{"compound": "calcite-type InBO3", "space_group": "R-3c", "system": "(10-14) surface", "method": "DD-RSH-CAM, as a correction to r²SCAN+rVV10", "IP (DD-RSH-CAM) [eV]": 9.64, "EA (DD-RSH-CAM) [eV]": 3.15}
{"compound": "SrSi6N8(110) surface", "space_group": "Imm2", "method": "DD-RSH-CAM, as a correction to r²SCAN", "IP (DD-RSH-CAM) [eV]": 5.57, "EA (DD-RSH-CAM) [eV]": 0.18}
{"compound": "Cd5OS4(100) surface", "space_group": "I-4m2", "method": "DD-RSH-CAM, as a correction to r²SCAN+rVV10", "IP (DD-RSH-CAM) [eV]": 6.96, "EA (DD-RSH-CAM) [eV]": 4.61}
{"compound": "yttrium tungsten oxide Y6WO12", "space_group": "R-3", "system": "(0001) surface", "method": "DD-RSH-CAM, as a correction to r²SCAN+rVV10", "IP (DD-RSH-CAM) [eV]": 7.88, "EA (DD-RSH-CAM) [eV]": 2.14}
{"compound": "InGa2AlO6", "space_group": "C2/c", "system": "(110) surface", "method": "DD-RSH-CAM, as a correction to r²SCAN+rVV10", "remark": "about 0.6 eV more on a face of like energy", "IP (DD-RSH-CAM) [eV]": 8.96, "EA (DD-RSH-CAM) [eV]": 3.53}
{"compound": "yttrium gallium oxide Y3GaO6", "space_group": "Cmc2_1", "system": "(110) surface", "method": "DD-RSH-CAM, as a correction to r²SCAN", "IP (DD-RSH-CAM) [eV]": 7.14, "EA (DD-RSH-CAM) [eV]": 0.29}
{"compound": "Bi2GeTe4(0001) surface", "space_group": "R-3m", "method": "DD-RSH-CAM, as a correction to r²SCAN+rVV10", "IP (DD-RSH-CAM) [eV]": 4.69, "EA (DD-RSH-CAM) [eV]": 4.09}
{"compound": "LiYF4", "space_group": "I41/a", "system": "(112) surface", "method": "DD-RSH-CAM, as a correction to r²SCAN", "remark": "about 0.5 eV more on a face of like energy", "IP (DD-RSH-CAM) [eV]": 13.42, "EA (DD-RSH-CAM) [eV]": -0.78}
{"compound": "Li2GeO3(100) surface", "space_group": "Cmc2_1", "method": "DD-RSH-CAM, as a correction to r²SCAN+rVV10", "IP (DD-RSH-CAM) [eV]": 8.93, "EA (DD-RSH-CAM) [eV]": 0.70}
{"compound": "ZnAlSbTe(11-20) surface", "space_group": "R3m", "method": "DD-RSH-CAM, as a correction to r²SCAN+rVV10", "IP (DD-RSH-CAM) [eV]": 5.41, "EA (DD-RSH-CAM) [eV]": 3.13}
{"compound": "HoAgSeS", "space_group": "P3m1", "system": "(10-12) surface", "method": "DD-RSH-CAM, as a correction to r²SCAN+rVV10", "remark": "4f levels left out", "IP (DD-RSH-CAM) [eV]": 6.08, "EA (DD-RSH-CAM) [eV]": 2.94}
{"compound": "Al2TeSe2", "space_group": "I41md", "system": "(110) surface", "method": "DD-RSH-CAM, as a correction to r²SCAN+rVV10", "IP (DD-RSH-CAM) [eV]": 6.29, "EA (DD-RSH-CAM) [eV]": 2.51}
{"compound": "potassium bismuth oxide KBiO2", "space_group": "C2/c", "system": "(010) surface", "method": "DD-RSH-CAM, as a correction to r²SCAN+rVV10", "IP (DD-RSH-CAM) [eV]": 4.85, "EA (DD-RSH-CAM) [eV]": 1.31}
{"compound": "In4Sb2Se9", "space_group": "P21/m", "system": "(101) surface", "method": "DD-RSH-CAM, as a correction to r²SCAN+rVV10", "IP (DD-RSH-CAM) [eV]": 5.42, "EA (DD-RSH-CAM) [eV]": 3.73}
{"compound": "magnesium gallium tin nitride MgGa2SnN4", "space_group": "Pc", "system": "(210) surface", "method": "DD-RSH-CAM, as a correction to r²SCAN+rVV10", "IP (DD-RSH-CAM) [eV]": 6.39, "EA (DD-RSH-CAM) [eV]": 3.38}